Q: What does LDA give for an ultrathin sheet of InGaS<sub>2</sub> in R3m, rhombohedral (2 layers thick)?
A: The harmonic average of the effective mass of holes over crystal directions is 3.673 m_e.

Task: estimate the PBEsol result for ScGaO<sub>3</sub> in C2/m, monoclinic (remark: doubtful).
Answer: harmonic average of the effective mass of holes over crystal directions 1.361 m_e